Formula, Space group, Case, Functional, Remark, Result
V2O3(SeO3)2, P21/c, -, r²SCAN+rVV10, -, ΔE_f -1.72 eV/atom
alpha-SnO, P4/nmm, In on Sn's site next to N on O's site, HSE06, shallow levels aren't counted, highest charge state in which the defect is stable 0 e; minimum stable charge -2 e
Mg2AsN3, Cmc21, Si on As's site, HSE06, further charges may be stable, ε(0/−) − E_v 0.88 eV; E_c − ε(0/−) 3.23 eV
α-quartz SiO2, -, "Hf interstitial migration, net charge +4", r2SCAN, "r2SCAN's barrier changed by +0.37 eV from the smaller supercell to the larger, so it may not be converged in the cell's size", barrier to migration in the [0 0 1] direction 1.13 eV; upper bound on the 3D migration barrier 1.74 eV
monoclinic Cu2GaAlSe2S2, C2, substitutional Si on the Ga site, DD-RSH-CAM, -, ε(+/−) − E_v 2.47 eV; E_c − ε(+/−) 0.35 eV
orthorhombic K(NH3)2NH2, C222_1, "(010)-oriented surface, terminated by 2 H, with 2 N beneath, from the bulk band edges", r²SCAN+rVV10, -, ionization potential 3.44 eV
orthorhombic Sr3AlSb3, Cmce, "(001)-oriented surface, Sr-terminated, with 2 Sr beneath, from the bulk band edges", HSE06, -, ionization potential 3.74 eV
CsCl-type ScAu, -, "(111)-oriented surface, terminated by half a layer of Au, with Sc beneath", r2SCAN, -, work function 3.24 eV
K2GeAs2, Ibam, "Si on As's site, in the growth that favours it most", r²SCAN+rVV10 with HSE06 band edges, further charges may be stable, formation energy E_f of the defect with charge +1 for a Fermi level at the top of the valence band 1.81 eV; formation energy E_f of the defect with charge 0 for a Fermi level at the top of the valence band 1.40 eV; formation energy E_f of the defect with charge -1 for a Fermi level at the top of the valence band 2.35 eV
tetragonal MgBeSi2P4, I-4, Mg monovacancy, HSE06, further charges may be stable, ε(0/−) − E_v 0.77 eV; E_c − ε(0/−) 1.21 eV; ε(−/2−) − E_v 1.21 eV; E_c − ε(−/2−) 0.77 eV
Mn3Cl7F, Cm, -, r²SCAN+U+rVV10, -, theoretical E_gap 0.00 eV
AsTeS2, P1, "(010) surface, ending in S over Te, from the bulk band edges", HSE06, -, ionization potential 5.24 eV